DFT results

Compound	Space group	Case	Functional	Result
yttrium borate	R-3c	temperature: 300	DFT-r2SCAN	lattice thermal conductivity in its best direction at 300 K by the Boltzmann equation in r2SCAN 6.52 W/(m K); mean lattice thermal conductivity with one isotope of each element at 300 K by the Boltzmann equation in r2SCAN 6.60 W/(m K); share of the heat-carrying phonons' scattering that is by four-phonon collisions at 300 K by the Boltzmann equation in r2SCAN 7.7 %; free path beyond which half of the heat is carried at 300 K by the Boltzmann equation in r2SCAN 17.0 nm; lattice thermal conductivity along a at 300 K by the Boltzmann equation in r2SCAN 6.52 W/(m K); lattice thermal conductivity along b at 300 K by the Boltzmann equation in r2SCAN 6.52 W/(m K)
MgGeTeO6	P42nm	temperature: 300, grain: 20	DFT-r2SCAN	lattice thermal conductivity in its best direction at 300 K by the Boltzmann equation in r2SCAN 26.16 W/(m K); mean lattice thermal conductivity with one isotope of each element at 300 K by the Boltzmann equation in r2SCAN 24.34 W/(m K); share of the heat-carrying phonons' scattering that is by four-phonon collisions at 300 K by the Boltzmann equation in r2SCAN 2.4 %; free path beyond which half of the heat is carried at 300 K by the Boltzmann equation in r2SCAN 92.5 nm; lattice thermal conductivity along a at 300 K by the Boltzmann equation in r2SCAN 22.21 W/(m K); lattice thermal conductivity along b at 300 K by the Boltzmann equation in r2SCAN 22.21 W/(m K)
behierite (tantalum borate)	-	temperature: 300, grain: 20	DFT-r2SCAN	lattice thermal conductivity in its best direction at 300 K by the Boltzmann equation in r2SCAN 51.93 W/(m K); mean lattice thermal conductivity with one isotope of each element at 300 K by the Boltzmann equation in r2SCAN 46.25 W/(m K); share of the heat-carrying phonons' scattering that is by four-phonon collisions at 300 K by the Boltzmann equation in r2SCAN 2.0 %; free path beyond which half of the heat is carried at 300 K by the Boltzmann equation in r2SCAN 188.3 nm; lattice thermal conductivity along a at 300 K by the Boltzmann equation in r2SCAN 43.17 W/(m K); lattice thermal conductivity along b at 300 K by the Boltzmann equation in r2SCAN 43.17 W/(m K)
Zr3HfO8	I-42m	-	DFT-r2SCAN	lattice thermal conductivity in its best direction at 300 K by the Boltzmann equation in r2SCAN 3.79 W/(m K)